KGaTe2 (C2/c) by r2SCAN+rVV10 => avg. Bader vol. (K) 23.6 Å3, avg. Bader vol. (Ga) 17.5 Å3, avg. Bader vol. (Te) 49.6 Å3
Sc2InN (Cmcm, #63) by r2SCAN => magnitude of the N quadrupole coupling constant 0.100 MHz, highest zero-field quadrupole resonance frequency of the N nuclei 0.079 MHz
C7H9ClN4O2 (P-1, #2) by r2SCAN+rVV10 => m*_DOS (electrons) 9.7 m₀, effective density of states in the conduction band at 300 K 7.6e+20 cm⁻³, spacing of the two lowest CBs 0.01 eV, hole effective mass 12 m₀, DOS effective mass m*_DOS (holes) 9.1 m₀, effective density of states in the valence band at 300 K 6.9e+20 cm⁻³
C6H26As2Mn3N8S6 (P-1, #2) by r2SCAN+rVV10 => arsenic 4p occupation number per atom 2.4, occupied As 4p band centre relative to the VBM -4.21 eV, nitrogen 2p occupation number per atom 3.8, occupied N 2p band centre relative to the VBM -7.06 eV, hydrogen 1s occupation number per atom 0.5, occupied H 1s band centre relative to the VBM -7.38 eV